First-principles data

| Compound | System | Method | Remark | Result |
|---|---|---|---|---|
| amorphous ternary oxide containing gallium and zinc in a mole ratio of 1 to 1 | O atom (bonded to 3 Ga; to 3 Ga and 1 Zn without the defect; 2.89 Å from the defect) at an O vacancy (charge 0; the missing O was bonded to 2 Ga and 1 Zn; nearest metals Zn at 1.5 Å, Ga at 1.6 Å, Ga at 2.5 Å, Zn at 3.0 Å and Ga at 3.3 Å) | HSE06 on r2SCAN geometries | such values missed their lab check; a learned potential made the glass; the sign means little, as η is near 1 | quadrupole coupling C_Q of ¹⁷O 4.33 MHz |
| amorphous phase of In-Ga-Zn-O with 3:2:1 cation stoichiometry | O atom (bonded to 2 In and 1 Ga; to 2 In and 2 Ga without the defect; 2.76 Å from the defect) at an O vacancy (charge 0; the missing O was bonded to 1 In, 1 Ga and 1 Zn; nearest metals Zn at 1.6 Å, Ga at 1.6 Å, In at 2.2 Å, Ga at 3.2 Å and Ga at 3.7 Å) | LAK on r2SCAN geometries | such values missed their lab check; a learned potential made the glass | quadrupole coupling C_Q of ¹⁷O -3.25 MHz |
| amorphous In-Ga-Zn oxide (In:Ga:Zn = 2:1:3) | O atom (bonded to 3 In and 1 Zn; 3.31 Å from the defect) at an O vacancy (charge 0; the missing O was bonded to 2 In, 1 Ga and 1 Zn; nearest metals In at 2.3 Å, In at 2.4 Å, Zn at 2.5 Å, Ga at 3.0 Å and Zn at 3.2 Å) | LAK on r2SCAN geometries | such values missed their lab check; a learned potential made the glass | quadrupole coupling C_Q of ¹⁷O 2.58 MHz |
| amorphous In-Ga-Zn oxide (In:Ga:Zn = 2:1:2) | O atom (bonded to 2 In and 2 Zn; 3.71 Å from the defect) at an O vacancy holding one H (charge -1; as H on metal; the missing O was bonded to 1 Ga and 3 Zn; nearest metals Zn at 1.7 Å, Ga at 2.1 Å, Zn at 2.5 Å, Zn at 2.8 Å and In at 2.8 Å) | LAK on r2SCAN geometries | such values missed their lab check; a learned potential made the glass; it may ionize in a larger cell; metals trap two of the electrons, and in HSE06 such forms are almost never as stable as charge +1 | quadrupole coupling C_Q of ¹⁷O 1.20 MHz |
| amorphous phase of In-Ga-Zn-O with 1:2:1 cation stoichiometry | O atom (bonded to 1 In, 1 Ga and 1 Zn; 3.24 Å from the defect) at an O vacancy (charge +2; the missing O was bonded to 1 In and 2 Ga; nearest metals In at 2.4 Å, Ga at 2.4 Å, Zn at 2.7 Å, Zn at 2.8 Å and Zn at 3.0 Å) | r²SCAN | such values missed their lab check; a learned potential made the glass | quadrupole coupling C_Q of ¹⁷O -3.86 MHz; field-gradient asymmetry η 0.89 |
| amorphous ternary oxide containing indium and zinc in a mole ratio of 1 to 1 | O atom (bonded to 3 In; 3.24 Å from the defect) at an O vacancy (charge 0; the missing O was bonded to 4 In; nearest metals In at 1.4 Å, In at 2.0 Å, In at 2.4 Å, In at 2.5 Å and Zn at 3.3 Å) | r²SCAN | such values missed their lab check; a learned potential made the glass | quadrupole coupling C_Q of ¹⁷O 4.00 MHz; field-gradient asymmetry η 0.29 |
| amorphous ternary oxide containing indium and gallium in a mole ratio of 1 to 2 | O atom (bonded to 2 In and 2 Ga; 3.99 Å from the defect) at interstitial H (charge -1; as a hydroxyl; nearest metals Ga at 2.3 Å, Ga at 2.5 Å, Ga at 2.5 Å, Ga at 2.6 Å and In at 3.0 Å) | HSE06 on r2SCAN geometries | such values missed their lab check; a learned potential made the glass; metals trap two of the electrons, and in HSE06 such forms are almost never as stable as charge +1; includes a lasting rearrangement of the glass; the sign means little, as η is near 1 | quadrupole coupling C_Q of ¹⁷O 1.35 MHz |
| amorphous phase of In-Ga-Zn-O with 10:1:1 cation stoichiometry | O atom (bonded to 3 In; to 4 In without the defect; 3.25 Å from the defect) at an O vacancy holding one H (charge -1; as H on metal; the missing O was bonded to 3 In; nearest metals In at 1.8 Å, In at 2.2 Å, In at 2.2 Å, In at 2.9 Å and In at 3.6 Å) | r²SCAN | such values missed their lab check; a learned potential made the glass; it may ionize in a larger cell; metals trap two of the electrons, and in HSE06 such forms are almost never as stable as charge +1; the sign means little, as η is near 1 | quadrupole coupling C_Q of ¹⁷O -2.75 MHz; field-gradient asymmetry η 0.91 |
| amorphous ternary oxide containing gallium and zinc in a mole ratio of 1 to 2 | O atom (bonded to 2 Ga and 2 Zn at 1.92 to 2.04 Å), defect-free, melt-quenched sample 6 | r²SCAN | such values missed their lab check; a learned potential made the glass | quadrupole coupling C_Q of ¹⁷O 1.64 MHz; field-gradient asymmetry η 0.15 |
| amorphous ternary oxide containing indium and zinc in a mole ratio of 2 to 1 | O atom (bonded to 3 In and 1 Zn; 3.28 Å from the defect) at two interstitial H from a split H2 (charge 0; as one H on metal and a hydroxyl; the metals nearest to either H are Zn at 1.8 Å, In at 2.0 Å, Zn at 2.5 Å, In at 2.6 Å and In at 2.6 Å) | r²SCAN | such values missed their lab check; a learned potential made the glass | quadrupole coupling C_Q of ¹⁷O -1.77 MHz; field-gradient asymmetry η 0.69 |
| amorphous ternary oxide containing indium and gallium in a mole ratio of 1 to 1 | O atom (bonded to 3 Ga at 1.84 to 1.98 Å), defect-free, melt-quenched sample 7 | HSE06 on r2SCAN geometries | such values missed their lab check; a learned potential made the glass | quadrupole coupling C_Q of ¹⁷O 4.59 MHz |
| amorphous phase of In-Ga-Zn-O with 5:1:6 cation stoichiometry | O atom (bonded to 1 In and 3 Zn; 2.78 Å from the defect) at an O vacancy with one H 2.0 Å away (charge -1; as H on metal; the missing O was bonded to 1 In, 1 Ga and 1 Zn; the metals nearest to the vacant site are Zn at 1.6 Å, Ga at 1.7 Å, In at 2.3 Å, Zn at 3.4 Å and In at 3.4 Å) | LAK on r2SCAN geometries | such values missed their lab check; a learned potential made the glass; it may ionize in a larger cell; metals trap two of the electrons, and in HSE06 such forms are almost never as stable as charge +1 | quadrupole coupling C_Q of ¹⁷O 1.88 MHz |
| amorphous ternary oxide containing indium and gallium in a mole ratio of 2 to 1 | O atom (bonded to 3 In; 1.67 Å from the defect) at interstitial H (charge +1; as a hydroxyl; nearest metals In at 2.3 Å, In at 2.6 Å, In at 2.7 Å, In at 2.7 Å and Ga at 3.0 Å) | LAK on r2SCAN geometries | such values missed their lab check; a learned potential made the glass | quadrupole coupling C_Q of ¹⁷O 4.10 MHz |
| low-density amorphous InGaZnO4 (5.24 g/cm³) | O atom (bonded to 1 In and 2 Ga; to 2 In and 2 Ga without the defect; 1.68 Å from the defect) at an O vacancy (charge +2; the missing O was bonded to 1 In and 2 Ga; nearest metals Ga at 2.0 Å, In at 2.6 Å, Zn at 2.8 Å, Ga at 2.8 Å and Ga at 3.2 Å) | HSE06 on r2SCAN geometries | such values missed their lab check; a learned potential made the glass; includes a lasting rearrangement of the glass | quadrupole coupling C_Q of ¹⁷O 5.76 MHz |
| amorphous ternary oxide containing indium and zinc in a mole ratio of 5 to 1 | O atom (of a hydroxyl; neighbours In at 2.22 Å (which has 6 O), In at 2.29 Å (5 O), In at 2.40 Å (6 O); H at 0.972 Å; 0.97 Å from the defect) at interstitial H (charge -1; as a hydroxyl; nearest metals Zn at 2.6 Å, In at 2.6 Å, In at 2.7 Å, In at 2.8 Å and In at 2.8 Å) | r²SCAN | such values missed their lab check; a learned potential made the glass; it may ionize in a larger cell; metals trap two of the electrons, and in HSE06 such forms are almost never as stable as charge +1; includes a lasting rearrangement of the glass | quadrupole coupling C_Q of ¹⁷O -6.18 MHz; field-gradient asymmetry η 0.13 |
| amorphous In-Ga oxide (In:Ga = 1:5) | O atom (bonded to 3 Ga; 3.27 Å from the defect) at interstitial H (charge +1; as a hydroxyl; nearest metals Ga at 2.4 Å, Ga at 2.5 Å, In at 2.5 Å, Ga at 2.7 Å and Ga at 3.3 Å) | r²SCAN | such values missed their lab check; a learned potential made the glass | quadrupole coupling C_Q of ¹⁷O 5.88 MHz; field-gradient asymmetry η 0.29 |
| amorphous Ga-Zn oxide (Ga:Zn = 1:5) | O atom (bonded to 1 Ga and 2 Zn at 1.81 to 1.92 Å) (the lower in coupling of 2 such), defect-free, quenched sample 6 | HSE06 on r2SCAN geometries | such values missed their lab check; a learned potential made the glass | quadrupole coupling C_Q of ¹⁷O 4.39 MHz |
| amorphous In-Zn oxide (In:Zn = 1:2) | O atom (bonded to 1 In and 3 Zn; 3.40 Å from the defect) at interstitial H (charge -1; as a hydroxyl; nearest metals Zn at 2.2 Å, Zn at 2.5 Å, Zn at 2.6 Å, In at 2.8 Å and In at 2.9 Å) | LAK on r2SCAN geometries | such values missed their lab check; a learned potential made the glass; it may ionize in a larger cell; metals trap two of the electrons, and in HSE06 such forms are almost never as stable as charge +1 | quadrupole coupling C_Q of ¹⁷O -1.62 MHz |
| non-crystalline Ga2O3 | O atom (bonded to 3 Ga; 3.86 Å from the defect) at an O vacancy holding one H (charge +1; as H on metal; the missing O was bonded to 3 Ga; nearest metals Ga at 1.9 Å, Ga at 2.0 Å, Ga at 2.4 Å, Ga at 2.8 Å and Ga at 3.6 Å) | LAK on r2SCAN geometries | such values missed their lab check; a learned potential made the glass | quadrupole coupling C_Q of ¹⁷O 5.66 MHz |
| amorphous phase of In-Ga-Zn-O with 2:3:1 cation stoichiometry | O atom (bonded to 1 In and 2 Ga at 1.88 to 2.21 Å), defect-free, melt-quenched sample 6 | r²SCAN | such values missed their lab check; a learned potential made the glass | quadrupole coupling C_Q of ¹⁷O 4.53 MHz; field-gradient asymmetry η 0.14 |
| amorphous Ga-Zn oxide (Ga:Zn = 5:1) | O atom (bonded to 2 Ga and 1 Zn; 3.28 Å from the defect) (the lower in coupling of 2 such) at an O vacancy (charge +2; the missing O was bonded to 3 Ga and 1 Zn; nearest metals Ga at 1.9 Å, Ga at 2.3 Å, Zn at 2.5 Å, Ga at 2.8 Å and Ga at 3.0 Å) | HSE06 on r2SCAN geometries | such values missed their lab check; a learned potential made the glass; includes a lasting rearrangement of the glass | quadrupole coupling C_Q of ¹⁷O 5.25 MHz |
| amorphous In-Ga-Zn oxide (In:Ga:Zn = 1:4:1) | O atom (bonded to 2 Ga; to 3 Ga without the defect; 1.58 Å from the defect) at interstitial H (charge +1; as a hydroxyl; nearest metals Ga at 2.3 Å, Zn at 2.4 Å, Zn at 2.4 Å, Ga at 2.7 Å and Ga at 3.0 Å) | LAK on r2SCAN geometries | such values missed their lab check; a learned potential made the glass; the sign means little, as η is near 1 | quadrupole coupling C_Q of ¹⁷O -3.76 MHz |
| amorphous phase of In-Ga-Zn-O with 1:3:6 cation stoichiometry | O atom (bonded to 1 In and 3 Zn at 1.90 to 2.21 Å), defect-free, melt-quenched sample 8 | r²SCAN | such values missed their lab check; a learned potential made the glass | quadrupole coupling C_Q of ¹⁷O -2.65 MHz; field-gradient asymmetry η 0.78 |
| non-crystalline In2O3 | O atom (bonded to 4 In; 3.45 Å from the defect) at an O vacancy (charge 0; the missing O was bonded to 4 In; nearest metals In at 1.7 Å, In at 2.0 Å, In at 2.3 Å, In at 2.7 Å and In at 3.4 Å) | HSE06 on r2SCAN geometries | such values missed their lab check; a learned potential made the glass; the sign means little, as η is near 1 | quadrupole coupling C_Q of ¹⁷O 1.42 MHz |
| amorphous phase of In-Ga-Zn-O with 1:1:4 cation stoichiometry | O atom (bonded to 2 In and 2 Zn; 2.50 Å from the defect) at an O vacancy (charge 0; the missing O was bonded to 2 In and 2 Zn; nearest metals In at 1.5 Å, Zn at 1.8 Å, Zn at 2.2 Å, Ga at 3.0 Å and In at 3.1 Å) | LAK on r2SCAN geometries | such values missed their lab check; a learned potential made the glass | quadrupole coupling C_Q of ¹⁷O -2.46 MHz |
| amorphous ternary oxide containing gallium and zinc in a mole ratio of 2 to 1 | O atom (bonded to 2 Ga and 1 Zn at 1.87 to 2.00 Å), defect-free, melt-quenched sample 5 | HSE06 on r2SCAN geometries | such values missed their lab check; a learned potential made the glass | quadrupole coupling C_Q of ¹⁷O 2.87 MHz |
| amorphous ternary oxide containing indium and zinc in a mole ratio of 1 to 5 | O atom (bonded to 1 In and 3 Zn; 3.16 Å from the defect) at interstitial H (charge -1; as a hydroxyl; nearest metals Zn at 2.4 Å, Zn at 2.5 Å, Zn at 2.7 Å, Zn at 2.8 Å and Zn at 2.8 Å) | HSE06 on r2SCAN geometries | such values missed their lab check; a learned potential made the glass; it may ionize in a larger cell; metals trap two of the electrons, and in HSE06 such forms are almost never as stable as charge +1 | quadrupole coupling C_Q of ¹⁷O 1.46 MHz |
| amorphous phase of In-Ga-Zn-O with 3:1:1 cation stoichiometry | O atom (bonded to 4 In; 2.90 Å from the defect) at an O vacancy (charge +2; the missing O was bonded to 2 In and 1 Ga; nearest metals Ga at 2.1 Å, In at 2.2 Å, In at 2.3 Å, In at 3.1 Å and Zn at 3.4 Å) | LAK on r2SCAN geometries | such values missed their lab check; a learned potential made the glass | quadrupole coupling C_Q of ¹⁷O -1.50 MHz |
| amorphous In-Ga-Zn oxide (In:Ga:Zn = 2:1:1) | O atom (bonded to 1 In, 1 Ga and 2 Zn; 2.85 Å from the defect) at an O vacancy holding one H (charge +1; as H on metal; the missing O was bonded to 3 In and 1 Zn; nearest metals In at 2.0 Å, Zn at 2.0 Å, In at 2.3 Å, In at 2.4 Å and Ga at 3.2 Å) | r²SCAN | such values missed their lab check; a learned potential made the glass | quadrupole coupling C_Q of ¹⁷O 3.46 MHz; field-gradient asymmetry η 0.38 |
| amorphous In-Ga-Zn oxide (In:Ga:Zn = 4:1:1) | O atom (bonded to 2 In and 1 Ga; 3.68 Å from the defect) at interstitial H (charge -1; as a hydroxyl; nearest metals Zn at 2.4 Å, In at 2.6 Å, In at 2.7 Å, In at 3.0 Å and In at 3.3 Å) | r²SCAN | such values missed their lab check; a learned potential made the glass; metals trap two of the electrons, and in HSE06 such forms are almost never as stable as charge +1; includes a lasting rearrangement of the glass | quadrupole coupling C_Q of ¹⁷O 4.35 MHz; field-gradient asymmetry η 0.39 |